the gas-phase dissociative ionization e⁻ + IBr → I⁺ + Br + 2 e⁻ was studied in B2GP-PLYP-D3(BJ)//ωB97X-D3(BJ) (remark: not checked against measurements), where its reaction threshold energy from thermochemistry at 0 K equals 11.91 eV.
The Sr_{Hf} defect in ordered Hf0.5Zr0.5O2 [Pc, #7] (ordered alloy, ground-state structure in each charge state) was studied in HSE06 (remark: not checked against measurements), where its (2−/0) thermodynamic transition level above the valence band edge equals 1.20 eV, its dε(0/-2)/dP, referenced to the VBM equals 0 meV/GPa and its pressure derivative of the (0/-2) level depth below the conduction-band minimum equals 11 meV/GPa.
CH3CH(CH3)NH2(ads) on NiAl(110) with Al/Ni termination was studied in optB88-vdW//rev-vdW-DF2 (remark: the same calculation in rev-vdW-DF2 missed its lab check), where its energy of adsorption (negative = exothermic) equals -1.20 eV and its energy of formation from CH4(g), NH3(g) and H2(g) equals 0.88 eV.
Within rev-vdW-DF2//r2SCAN+rVV10, the reaction Hf(CH3)4* → Hf vacancy + Hf(CH3)4(g) at a top Hf atom (originally bonded to 6 F) on HfF4 in the amorphous phase (1.39 nm² supercell) (remark: not checked against measurements; one site of one small amorphous model) is found to have an energy required for desorption of the etch product of 1.30 eV.
Within RPBE on rescaled r2SCAN geometries, brittle cleavage on a (0001) plane containing an interstitial boron layer in ruthenium [P6_3/mmc, #194] (3.95 B atoms/nm² (1 per 4 primitive surface cells), charge-neutral supercell, cleaved between atomic layers 2.13 Å apart) (remark: not checked against measurements) is found to have a W_sep(with B) − W_sep(pure) per B atom for rigid cleavage of -0.40 eV, a maximum traction under rigid separation (estimated at the r2SCAN peak-traction opening) of 34.6 GPa and a relative shift of the maximum traction from the pure-crystal value, estimated at the opening of maximum traction in r2SCAN of -0.9 %.
Within r²SCAN, a freestanding (100) thin film (t = 3.93 nm) of copper [Fm-3m, #225] (22 monolayers) (remark: this method missed its lab check on elements' work functions) is found to have a WF of 4.53 eV.
Diffusion of the Zr_{Ni}-Vac_{Ni} complex in MnP-type nickel monosilicide [Pnma, #62] (path: the lowest for long-range travel along one line) was studied in r²SCAN (remark: a rival form or path lies close; not checked against measurements), where its ΔVm (> 0 if the migration barrier rises under compression) equals 6.9 Å³, its dE_m/dε for in-plane biaxial strain, (001) plane (ε > 0 in tension) equals -185 meV/% and its strain coefficient of the migration energy under uniaxial tension along [100] equals -172 meV/%.
The Mn_{Si} defect in beta-silicon nitride (total magnetic moment 4 μB for q = -1 and 5 μB for q = -2) was studied in r²SCAN, where its ΔQ in the one-dimensional configuration coordinate diagram (-1/-2) equals 0.97 amu^½ Å and its largest atom displacement on changing charge state, -1/-2 equals 0.10 Å.
3C-SiC (F-43m) containing 1.5×10²¹ cm⁻³ of substitutional B_Si (3.12% of the Si sublattice) (non-SOC calculation, ordered array of neutral impurities, host at its undoped r2SCAN lattice constants) was studied in HSE06 on r2SCAN geometries (remark: this method missed its lab check), where its optical effective mass of the undoped host at the same hole concentration in the rigid-band approximation equals 0.686 m_0 and its unscreened plasma energy of the undoped host in the rigid-band approximation at the same hole concentration equals 1.74 eV.
the binding of the C3H5O3⁻ anion to [Co(H2O)6]²⁺ yielding [Co(C3H5O3)(H2O)5]⁺ + H2O in water (ligand, in any protonation state: L-lactate) was studied in r2SCAN-D4/SMD//B3LYP-D4 with no outer waters (remark: the same calculation in ωB97M-V/SMD missed its lab check; the method's mean absolute error on like measurements is 8.8 log units), where its decadic logarithm of the complexation constant at 25 °C equals 6.1.
Within harmonic transition-state theory on RPBE//rev-vdW-DF2, the MoO2Cl2* + Al* → MoO2Cl* + AlCl* step on the (110) surface of Mo (remark: the barrier may be too low, as DFT didn't follow the whole path) is found to have a log10 of the forward rate constant in s⁻¹ at 200 °C, per site at unit coverages of 4.7, a log10 of the forward rate constant in s⁻¹ at 300 °C, per site at unit coverages of 6.1, a log10 of the forward rate constant in s⁻¹ at 400 °C, per site at unit coverages of 7.1 and a log10 of the backward rate constant in site⁻¹ s⁻¹ at 300 °C and unit coverages of 0.4.
the gas-phase ion-pair formation e⁻ + MoOCl(NEtMe) → MoOCl⁻ + NEtMe⁺ (rearranged) + e⁻ was studied in r2SCAN-D4//ωB97X-D3(BJ) (remark: not checked against measurements; a ground state's spin is unsure), where its reaction threshold energy from thermochemistry at 0 K equals 7.38 eV.
the Σ29 (423)[11-2] symmetric tilt grain boundary in fcc Ir was studied in PBEsol with spin–orbit coupling + Landauer transport (remark: the same calculation in r2SCAN missed its lab check), where its areal resistance equals 0.571 fΩ m², its mean electron reflectance equals 51.7 % and its Landauer conductance per unit cross-sectional area equals 0.9055 ×10¹⁵ S/m².
Within B2GP-PLYP-D3(BJ)//ωB97X-D3(BJ), the gas-phase dissociative ionization e⁻ + GaCl3(py) → GaCl2(py) + Cl⁺ + 2 e⁻ (py: pyridine) (remark: not checked against measurements) is found to have a reaction threshold energy from thermochemistry at 0 K of 17.40 eV.
Within rev-vdW-DF2, CH3Cl(ads) on CoSi2(110) with Co/Si termination is found to have a d_min(Cl–Co), adsorbate Cl to surface Co of 2.40 Å, an intra-adsorbate C–H bond length of 1.09 Å and an intra-adsorbate C–Cl bond length of 1.81 Å.
gaseous InMe(OMe)2 (name: dimethoxo(methyl)indium) was studied in ωB97X-D3(BJ), where its distance from the indium centre to a ligand carbon atom equals 2.113 Å, its distance from the indium centre to a ligand oxygen atom equals 1.984 Å, its C–In–O angle equals 122 degrees and its O–In–O valence angle equals 115 degrees.
Within HSE06-D3//r2SCAN+rVV10, BCl3/α-MoO3(010) (clean surface) (undissociated, 0.77 molecules/nm²) (remark: not checked against measurements) is found to have an adsorption energy, defined as E(adsorbate/surface) − E(surface) − E(free adsorbate) of -0.35 eV.
Within a collision-limit estimate on r2SCAN-D4//PBE0-D3(BJ), the gas-phase reaction Hf(OSiMe3)4 → Hf(OSiMe3)3 + OSiMe3 (remark: not checked against measurements) is found to have a log10 of the upper limit to the high-pressure-limit rate constant (s⁻¹) at 200 °C of -40.5, a log10 of the upper limit to the high-pressure-limit rate constant (s⁻¹) at 300 °C of -29.7 and a log10 of the upper limit to the high-pressure-limit rate constant (s⁻¹) at 400 °C of -22.1.
Within optB88-vdW//rev-vdW-DF2, Mo(NH2)F5* → MoF5* + NH2* on the Mo/N-terminated β-Mo2N(001) surface (remark: the same calculation in rev-vdW-DF2 missed its lab check) is found to have a transition-state energy relative to the adsorbed reactant of 0.32 eV.
Within B3LYP-D4/C-PCM, the first intermediate in the aqueous cleavage of the Si-N bond of Si(NH2)2F-NHSiH3 (a cluster model of silicon nitride) by acid hydrolysis with H3O⁺ (1 further explicit water, etchant at 1 mol/L, associative path; at this point: adduct) is found to have a Si–N distance to the leaving group of 1.717 Å, an internuclear separation R(Si–O) of the new bond of 1.903 Å and an angle subtended at the central atom by the added group and the leaving group of 89 degrees.
gaseous MnI3 (name: manganese triiodide) was studied in B2GP-PLYP-D3(BJ)//ωB97X-D3(BJ) (remark: not checked against measurements), where its adiabatic IP (cation undergoes rearrangement) equals 8.49 eV and its EA_adiab equals 4.51 eV.
An In atom (bonded to 5 O and 1 H; to 5 O without the defect; 2.03 Å from the defect) at interstitial H (charge -1; as H on metal; nearest metals Zn at 1.6 Å, In at 2.0 Å, In at 3.3 Å, Ga at 3.4 Å and In at 3.6 Å) in amorphous InGaZnO_x (In/Ga/Zn molar ratio 2/2/1) was studied in LAK on r2SCAN geometries (remark: such values missed their lab check, which had only other elements; a learned potential made the glass; usually not the lowest form at this charge; includes a lasting rearrangement of the glass), where its QCC C_Q for In-115 equals -186 MHz.
Within r2SCAN+rVV10, the reaction Ta-O + HF → Ta-F + H-O of one molecule with one Ta-O bond in amorphous Ta2O5 (at one 2.06 Å bond picked for a low transition state, with the attacked Ta bonded to 5 O, and the leaving O to 2 Ta at an angle of 139° to the bond, at the transition state) (remark: a learned potential made the glass; the attacked bond doesn't fully break) is found to have an imaginary wavenumber ν̃‡ with the spectator glass atoms fixed of 335 1/cm, a Ta–O distance for the scissile bond (attacked to departing atom) of 2.11 Å, a r(Ta_attacked–F_molecule) of 3.01 Å, a F–H distance (F from the molecule, H the transferred atom) of 0.96 Å and an internuclear distance r from the migrating H to the leaving-group O of 2.04 Å.
a C vacancy near the interface of SiO2 on 4H-SiC(11-20) (0.8 Å into the 4H-SiC from interface 2, at a site bonded to 1 O + 3 Si) was studied in HSE06 (remark: one site in one model; a metastable level; the defect moves or rebonds away from this site; includes a wider rearrangement of the stack; this method missed its lab check; includes rebonding), where its fixed-geometry +1 → 0 level above the valence-band edge of 4H-SiC equals 3.41 eV, its E_relax after vertical transition (+1 → 0) equals 1.40 eV, its fixed-geometry 0 → +1 level above the valence-band edge of 4H-SiC equals 0.10 eV, its E_relax after vertical transition (0 → +1) equals 1.91 eV and its ΔQ = (Σ mi ΔR_i²)^½ between charge states +1 and 0 equals 8.2 amu^½ Å.